[RPBE//rev-vdW-DF2] deposition of WSi2(s) from W(CO)6(g) and 2/3 Si3H8(g), releasing 6 CO(g) and 8/3 H2(g) (remark: this method missed its lab check, putting depositions too far uphill): electronic reaction energy = 3.35 eV, reaction free energy with each gas at 1 bar (200 °C) = -1.34 eV, reaction free energy with each gas at 1 bar (300 °C) = -2.23 eV, reaction free energy with each gas at 1 bar (400 °C) = -3.10 eV
[RPBE//rev-vdW-DF2] fragmentation Ta(NH2)(HI)(a) → Ta(NH2)(a) + HI(a) on (10-11)-oriented ε-TaN with nitrogen termination (remark: this method puts whole depositions too far uphill): reaction energy (each species adsorbed separately) = -0.08 eV
[transition-state theory on r²SCAN+rVV10] low-density non-crystalline SiO2, one He atom, at one cell's bottleneck, centred 3.31 Å from the nearest atom of the undisturbed glass, closest contact He to O 3.30 Å (remark: not checked against measurements; the glass is a bond-switching model; may be far too high, as there is hardly a barrier; the top is approximate, as no saddle converged; uncertain by an order of magnitude or more; a real film may be far more permeable): log10 of the permeability in mol/(m s Pa) (that cell's, dilute gas, 25 °C) = -11.7, log10 of the permeability in mol/(m s Pa) (that cell's, dilute gas, 200 °C) = -11.7, log10 of the permeability in mol/(m s Pa) (that cell's, dilute gas, 400 °C) = -11.6, log10 of the permeability in mol/(m s Pa) (that cell's, dilute gas, 900 °C) = -11.6
[DD-PBE0] nitrogen substituting for oxygen in amorphous indium gallium oxide with In:Ga = 2:1, at an O site originally bonded to Ga at 1.87 Å, Ga at 1.89 Å, In at 2.41 Å, In at 2.47 Å (remark: a learned potential made the glass; not checked against measurements, and a related check on crystals missed; a single hole may be bound too weakly; one site in one model; a lower form of another sort isn't counted): transition level below conduction band (+1/0) = 1.41 eV, transition level below conduction band (0/-1) = 1.88 eV, transition level above valence band (+1/0) = 1.76 eV, transition level above valence band (0/-1) = 1.29 eV
[HSE06 + Boltzmann transport with a constant relaxation time] Pd5In3 (Pbam), r2SCAN structure, axes c < a < b (remark: the same calculation in r2SCAN missed its lab check on Hall coefficients for a constant mean free path; the mean Hall coefficient's sign depends on the scattering that is assumed): ordinary weak-field Hall coefficient at 295 K (negative if electron-like) (field along a) = 0.316 ×10⁻¹⁰ m³/C, ordinary weak-field Hall coefficient at 295 K (negative if electron-like) (field along b) = -0.681 ×10⁻¹⁰ m³/C, ordinary weak-field Hall coefficient at 295 K (negative if electron-like) (field along c) = 0.673 ×10⁻¹⁰ m³/C, ordinary weak-field Hall coefficient at 295 K (negative if electron-like) (averaged over directions) = 0.103 ×10⁻¹⁰ m³/C
[transition-state theory on optB88-vdW//r²SCAN+rVV10] amorphous TiO2 surface bearing 4.1 OH groups per nm², reaction O-[C3H9Si]* + HfCl4 → O-HfCl3* + [C3H9Si]Cl at a full inhibitor layer of (dimethylamino)trimethylsilane (bound by SiMe3(NMe2) + H* → SiC3H9* + C2H7N; 3.4 per nm²), 1.46 nm² cell, gas at 10 Pa (remark: not checked against measurements; includes a rearrangement of the surface; one patch of a glass that a learned potential made; with estimated vibrations): log10 of the rate constant of desorption of the gaseous product in s⁻¹ (250 °C) = 12.7
[transition-state theory on ωB97M-V//PBE0-D3(BJ)] gas-phase reaction V(NEtMe)4 + HF → VF(NEtMe)3 + HNEtMe (remark: not checked against measurements; the reactants first form a complex; the barrier from the reactants' complex may be much higher): log10 of the rate per molecule in s⁻¹ under 100 Pa of the co-reactant (200 °C) = 5.0, log10 of the rate per molecule in s⁻¹ under 100 Pa of the co-reactant (300 °C) = 4.5, log10 of the rate per molecule in s⁻¹ under 100 Pa of the co-reactant (400 °C) = 4.1
[scalar-relativistic CCSD(T)] an isolated pair of neutral H and I atoms, lowest electronic state found, relative to the separate atoms (remark: not checked against measurements): interaction energy (0.6 Å apart) = 74.91 eV, interaction energy (0.7 Å apart) = 45.32 eV, interaction energy (0.8 Å apart) = 26.88 eV, interaction energy (0.9 Å apart) = 15.06 eV, interaction energy (1 Å apart) = 7.511 eV, interaction energy (1.1 Å apart) = 2.747 eV
[LAK on r²SCAN geometries] amorphous indium gallium oxide with an atomic In:Ga ratio of 3:1, O atom (bonded to 1 In and 2 Ga; 3.01 Å from the defect) at an O vacancy holding one H (charge +1; as H on metal; the missing O was bonded to 1 In and 2 Ga; nearest metals Ga at 2.1 Å, In at 2.3 Å, Ga at 2.7 Å, Ga at 3.3 Å and In at 3.5 Å) (remark: such values missed their lab check; a learned potential made the glass): quadrupole coupling C_Q of ¹⁷O = 3.40 MHz
[scalar-relativistic CCSD(T)] isolated Ca⁰–Sn⁰ atom pair, lowest electronic state found, head-on collision, by centre-of-mass energy (remark: not checked against measurements): distance of closest approach (at 1000 eV) = 0.603 Å, distance of closest approach (at 3000 eV) = 0.4107 Å
[r²SCAN + SOC + Boltzmann transport with a constant mean free path] LiIrSn4 (I4/mcm), r2SCAN structure (remark: not checked against measurements): transverse orbital magnetoresistance Δρ/ρ (averaged over three axes, with field times mean free path at 100 T nm) = 4.7 %, transverse orbital magnetoresistance Δρ/ρ (averaged over three axes, with field times mean free path at 1000 T nm) = 180 %, longitudinal orbital magnetoresistance Δρ/ρ (averaged over three axes, with field times mean free path at 100 T nm) = 1.7 %, longitudinal orbital magnetoresistance Δρ/ρ (averaged over three axes, with field times mean free path at 1000 T nm) = 25 %
[HSE06-D3(BJ)//r²SCAN+rVV10] bulk ZnO (P63mc), etch reaction ZnO(s) + 2 HCl(g) + THF(g) → ZnCl2(THF)(g) + H2O(g) (remark: only r2SCAN+rVV10 has a lab check's verdict): overall reaction energy per atom removed = -0.80 eV
[B3LYP-D4/C-PCM with no outer waters] water-solvated [Zn(NO3)(OH)(H2O)3] complex, distorted octahedral, singlet, ligand bound by 2 O; ligand, in any protonation state: nitrate: shortest bond length from Zn to the ligand's O = 2.283 Å, longest bond length from Zn to the ligand's O = 2.292 Å, bond length from Zn to hydroxide = 1.924 Å, shortest bond length from Zn to water = 2.127 Å, longest bond length from Zn to water = 2.177 Å
[r²SCAN+rVV10] Cu6 adsorbed on the fluorinated α-Al2O3(0001) surface with 15.3 bridging F atoms per nm², lowest flat-lying form: shortest Cu-Cu distance within the cluster = 2.30 Å, shortest distance to a surface F atom = 3.06 Å, net Bader charge on the cluster = 0.11 e, net Hirshfeld spin moment on the cluster = 0.0 μB, adhesion energy against the free cluster frozen in this shape (positive if bound) = 0.58 eV
[r²SCAN+rVV10] supported Co_3 cluster on 1L PtSe2 (1T polytype), lowest form found, unreacted with the surface (remark: this method missed its lab check; rests on an intact structure that is metastable against reacting with the surface; the reference is hcp Co, though this method puts fcc lower): energy per atom relative to the bulk metal = 2.16 eV
[RPBE//r²SCAN+rVV10] clean Ge(001)-2×1, with its top layer of Si, reaction SiHCl3(g) → SiHCl2* + Cl* (dissociative adsorption; the two halves go to facing atoms of two dimer rows) at whichever two nearby dimer atoms give the lowest path (bare Si and bare Si), 2.56 nm² cell (remark: r2SCAN+rVV10 missed its lab check on barriers; a barrierless path may exist): activation barrier (from the adsorbed state) = 0.27 eV, transition-state energy (relative to the separated reactants) = 0.74 eV, reverse barrier = 1.70 eV, overall barrier (largest rise from any state to a later one) = 0.74 eV
[r2SCAN meta-GGA] amorphous In-Zn oxide (In:Zn = 1:3), In atom (bonded to 5 O; 3.96 Å from the defect) at interstitial H (charge -1; as H on metal; nearest metals Zn at 1.6 Å, Zn at 1.9 Å, In at 2.7 Å, Zn at 2.9 Å and Zn at 2.9 Å) (remark: such values missed their lab check, which had only other elements; a learned potential made the glass; usually not the lowest form at this charge; includes a lasting rearrangement of the glass): quadrupole coupling C_Q of ¹¹⁵In = -117 MHz, field-gradient asymmetry η = 0.53
[PBEsol on r²SCAN geometries] boron nitride (F-43m), glide on (111) with slip vector 1/2[1-10], in the shuffle set, under 2% tensile biaxial strain in the plane (remark: not checked against measurements): unstable stacking fault energy (relaxed only along the normal) = 7107 mJ/m²
[r²SCAN ΔSCF] IGZO (P2/m), Al–H complex (Al_Ga–H_i), Ga and Zn ordered in rows, charge +1, atom: O with 1 H at 0.97 Å, 1 Al at 1.86 Å and 2 Zn at 2.11 to 2.12 Å, 1.0 Å from the defect (remark: such values missed their lab check): core-level O 1s binding-energy shift (relative to the same site in the perfect crystal) = 2.38 eV, core-level O 1s binding-energy shift (relative to the mean over O's sites in the perfect crystal) = 2.45 eV, initial-state part of the O 1s shift (relative to the same site in the perfect crystal) = 1.57 eV, final-state (screening) part of the O 1s shift (relative to the same site in the perfect crystal) = 0.81 eV
[r²SCAN with HSE06 band edges] tetragonal PbTiO3 (P4mm), Cu on Pb's site (remark: less sure for a partly filled d or f shell; the host's gap is unsure; this method missed its lab check): transition level above valence band (+1/0) = 0.67 eV, transition level below conduction band (+1/0) = 2.39 eV, transition level above valence band (0/-1) = 2.15 eV, transition level below conduction band (0/-1) = 0.90 eV
[DFT (PBEsol)] H-covered Ge(111), band of the rock of AsH2 bonded to Ge (one mode per cell) at the reacting site after the step AsH3(g) + H* → AsH2* + H2(g) (at a surface Ge atom), 1.2 nm² cell (remark: not checked against measurements; the product may have lower forms): infrared intensity (per cell, field normal to the surface) = 0.0 km/mol
[harmonic transition-state theory on RPBE//rev-vdW-DF2] surface reaction CH2C(O)CHC(CH2)O_ads → CH2CCHC(CH2)O_ads + O_ads on NiSi(010) terminated by both Ni and Si atoms (axis convention b < a < c): log10 of the forward rate constant in s⁻¹ (200 °C) = -2.0, log10 of the forward rate constant in s⁻¹ (300 °C) = 0.7, log10 of the forward rate constant in s⁻¹ (400 °C) = 2.6, log10 of the backward rate constant in s⁻¹ (300 °C, per site at unit coverages) = -5.4
[transition-state theory on optB88-vdW//r²SCAN+rVV10 (no better than guessing on published processes)] bare Ru(0001) versus methylated amorphous SiO2 (SiOCH model) with 2.8 Si-CH3 per nm² and 1.4 OH per nm², initial uptake of tricarbonyl(trimethylenemethane)ruthenium after the inhibitor C6H6 (100 Pa; a layer with a one-molecule gap in each cell wherever it stays), precursor at 10 Pa (remark: r2SCAN+rVV10 missed its lab check on sticking probabilities; first steps on ideal surfaces, not a film's selectivity; one patch of a glass that a learned potential made; the slab may have a lower form; this approach missed its lab check on selectivity; uptake on Ru(0001) may be too high; uptake on SiOCH may be too low): log10 of the uptake rate on Ru(0001) over that on SiOCH (150 °C) = 8.2
[r²SCAN+rVV10] single molybdenum adatom on Cu(111) whose surface layer is a quarter Zr (remark: the added element's arrangement is assumed): distance to the nearest Cu atom (at its lowest site) = 2.32 Å, height above the clean surface's outermost atom (at its lowest site) = 1.33 Å, Bader charge (at its lowest site) = -0.35 e, magnitude of its Hirshfeld spin moment (at its lowest site) = 0.08 μB
[rev-vdW-DF2] splitting of chemisorbed CH2 into adsorbed CH and a hydrogen adatom on Si-terminated Mo5Si3(110) (remark: this method missed its lab check): activation barrier from the adsorbed reactant = 0.59 eV
[PBE0-D3(BJ) on r²SCAN+rVV10 geometries] organosilicate glass (SiCOH) with CH3/Si = 1/3 (Si30C10O55H30 model), reaction Si-O + HF → Si-F + H-O of one molecule with one Si-O bond, at one 1.64 Å bond picked for a low transition state, with the attacked Si bonded to 3 O and 1 C, and the leaving O to 2 Si at an angle of 124° to the bond (remark: barely checked against measurements; the glass is a bond-switching model; probably about 0.2 eV too low, to judge by coupled cluster on molecules): transition-state energy (relative to the free gas and the empty glass) = 0.65 eV, activation barrier (from the molecule's lowest state beside the bond) = 1.00 eV
[one-shot HSE06 on r²SCAN+rVV10 orbitals and geometries] slab model of the monoclinic ZrO2 (011) surface (P21/c, free-standing, 8 cation layers), with 1 × (O added as a peroxide) on each face per 38 Å² cell (remark: this method missed its lab check; the k-mesh can miss a band edge): ionisation energy (from the bulk band edge, mean of both faces) = 7.99 eV
[ωB97M-V/SMD//B3LYP-D4 with 12 explicit outer waters] reaction [Sc(H2O)7]³⁺ + HPO4²⁻ ⇌ [Sc(HPO4)(H2O)5]⁺ + 2 H2O in aqueous solution, ligand, in any protonation state: phosphate (remark: this method missed its lab check; the method's mean absolute error on like measurements is 1.8 log units): log10 of the binding constant at 25 °C = 8.5, standard Gibbs energy of reaction at 25 °C = -48.6 kJ/mol
[ωB97M-V//ωB97X-D3(BJ)] gas-phase dissociation 1-C4H8 → C2H5 + C2H3, parent molecule: 1-butene (remark: not checked against measurements): bond dissociation energy at 0 K = 4.24 eV
[optB88-vdW//r²SCAN+rVV10] amorphous Si3N4 surface with 4.3 NH2 nm⁻² and 4.3 NH nm⁻², tricarbonyl(trimethylenemethane)ruthenium adsorbed on a full inhibitor layer of benzenethiol (bound by PhSH + NH2* → C6H5S* + NH3; 3.4 per nm²), 1.16 nm² cell (remark: not checked against measurements; one patch of a glass that a learned potential made; the slab has a lower form): molecular adsorption energy (negative if bound) = -0.64 eV
[r²SCAN-D4//ωB97X-D3(BJ)] the gas-phase dissociative electron attachment e⁻ + AlMe3(AsH3) → AlMe3⁻ + AsH3 (remark: not checked against measurements): thermochemical threshold energy at 0 K = 0.28 eV
[r²SCAN+rVV10] F2 on an a-HfO2 surface with an OH density of 6.7 nm⁻², coverage 0.84 per nm², reacted: split into 2 × F (on Hf), 1 F-F bond opened (remark: not checked against measurements; one small patch, and a learned potential made the glass): reactive adsorption energy from the gas (negative if exothermic) = -4.01 eV